Sr2Sc2Ag2Te3Se3 in Amm2
functional: r2SCAN
volumetric mass density: 5.657 g/cm3
average nearest-neighbor distance ⟨dNN⟩: 2.780 Å
unit-cell parameter a: 10.85 Å
lattice parameter b: 4.218 Å
length of lattice vector c: 14.12 Å
avg. distance from Te to its 3 NNs: 2.895 Å

Sc6CoNiIn4 in I4/mmm
functional: PBEsol
volumetric mass density: 6.032 g/cm3
average nearest-neighbor distance ⟨dNN⟩: 2.889 Å
unit-cell parameter a: 4.489 Å
length of lattice vector c: 23.13 Å
avg. distance from Co to its 8 NNs: 2.694 Å
avg. distance from Ni to its 8 NNs: 2.694 Å

Ta4MoWCo10 in Fmmm
functional: r2SCAN
volumetric mass density: 13.20 g/cm3
average nearest-neighbor distance ⟨dNN⟩: 2.542 Å
unit-cell parameter a: 7.245 Å
lattice parameter b: 7.294 Å
length of lattice vector c: 15.17 Å
avg. distance from W to its 12 NNs: 2.662 Å

Ta4Pb4SeS7 in Cm
functional: r2SCAN
volumetric mass density: 8.665 g/cm3
average nearest-neighbor distance ⟨dNN⟩: 2.592 Å
unit-cell parameter a: 36.53 Å
lattice parameter b: 3.379 Å
length of lattice vector c: 5.837 Å
β angle of the conventional unit cell: 99.11 degrees

Ag3AuCd2O8 in P-1
functional: HSE06
volumetric mass density: 8.274 g/cm3
average nearest-neighbor distance ⟨dNN⟩: 2.043 Å
unit-cell parameter a: 5.913 Å
lattice parameter b: 5.920 Å
length of lattice vector c: 6.502 Å
avg. distance from Ag to its 4 NNs: 1.987 Å

La3Pt4Cd4 in Immm
functional: r2SCAN
volumetric mass density: 10.72 g/cm3
average nearest-neighbor distance ⟨dNN⟩: 2.846 Å
unit-cell parameter a: 4.123 Å
lattice parameter b: 8.118 Å
length of lattice vector c: 15.24 Å
avg. distance from Cd to its 10 NNs: 3.102 Å

TaRhCuNi3 in R3m
functional: r2SCAN
volumetric mass density: 12.00 g/cm3
average nearest-neighbor distance ⟨dNN⟩: 2.461 Å
unit-cell parameter a: 4.686 Å
length of lattice vector c: 11.43 Å
avg. distance from Ni to its 6 NNs: 2.340 Å
avg. distance from Cu to its 6 NNs: 2.336 Å

AlIn2GaP3Sb in Pm
functional: HSE06
volumetric mass density: 4.482 g/cm3
average nearest-neighbor distance ⟨dNN⟩: 2.446 Å
unit-cell parameter a: 7.158 Å
lattice parameter b: 4.139 Å
length of lattice vector c: 7.177 Å
β angle of the conventional unit cell: 109.5 degrees